Within DFT (r2SCAN), Ti replacing Hf in monoclinic hafnia (net spin 1 μB at charge -1 and 2 μB at charge -2) is found to have a mass-weighted displacement ΔQ between the charge states (-1/-2) of 1.28 amu^½ Å and a largest displacement of an atom between the charge states (-1/-2) of 0.10 Å.

The reaction O-[C3H9Si]* + MoO2Cl2 → O-MoOCl2(O[C3H9Si])* at a full inhibitor layer of (dimethylamino)trimethylsilane (bound by SiMe3(NMe2) + H* → SiC3H9* + C2H7N; 0.7 per nm²) on methylated a-SiO2 slab modeling SiOCH, bearing 2.8 Si-CH3 groups and 1.4 OH groups per nm² (1.45 nm² cell) was studied in optB88-vdW//r2SCAN+rVV10 (remark: not checked against measurements; one patch of a glass that a learned potential made; the slab may have a lower form), where its transition-state energy (relative to the separated reactants) equals 0.87 eV, its activation barrier (from the adsorbed state) equals 1.50 eV and its reaction energy (from the separated reactants to the adsorbed products) equals -0.70 eV.

Within ωB97M-V//ωB97X-D3(BJ), gaseous CH3CH2CH2CO2 (remark: not checked against measurements) is found to have an adiabatic ionization energy (the cation is in loosely held pieces) of 6.18 eV.

Within ωB97M-V//ωB97X-D3(BJ), gaseous Ru(CO)4(thf) (name: tetracarbonyl(tetrahydrofuran)ruthenium) is found to have a change in the cation's energy on relaxing from the neutral's geometry of -1.06 eV and a change in the anion's energy on relaxing from the neutral's geometry (the anion is in loosely held pieces) of -1.24 eV.

the reactant adduct of the vapor-phase abstraction step GaF3 + H → GaF2 + HF (doublet) was studied in ωB97X-D3(BJ), where its Ga-F distance (bond that the reaction breaks) equals 1.73 Å, its Ga-F Mayer bond order (bond that the reaction breaks) equals 1.05, its H-F distance (bond that the reaction forms) equals 2.86 Å and its H-F Mayer bond order (bond that the reaction forms) equals 0.00.

Within LAK on r2SCAN geometries, an O atom (bonded to 2 Ga and 2 Zn; 3.93 Å from the defect) at an O vacancy (charge +2; the missing O was bonded to 2 In and 2 Zn; nearest metals In at 2.4 Å, Zn at 2.4 Å, Zn at 2.5 Å, In at 2.7 Å and Ga at 3.4 Å) in amorphous InGaZnO4 of low density (5.24 g/cm³) (remark: such values missed their lab check; a learned potential made the glass) is found to have a quadrupole coupling C_Q of ¹⁷O of -4.39 MHz.

the aqueous-phase complexation reaction MoO2(OH)2(H2O) + C6H8O7 ⇌ MoO2(C6H7O7)(OH) + 2 H2O (ligand, in any protonation state: citrate) was studied in PBE0-D3(BJ)/SMD//B3LYP-D4 with 12 explicit outer waters (remark: not checked against measurements, and ωB97M-V/SMD's mean absolute error on binding constants is 1.8 log units), where its log10 of the equilibrium constant at 25 °C equals 7.6.

Within DFT (r2SCAN), antipolar orthorhombic (Pbca) HfO2 with Zr on 50% of the cation sites, with the dopants filling adjacent cation planes in turn, normal to the polar phase's c axis (stress-free, Hf16Zr16O64 cell) is found to have a shortest edge of the pseudocubic cell of 5.025 Å, a middle edge of the pseudocubic cell of 5.080 Å and a longest edge of the pseudocubic cell of 5.249 Å.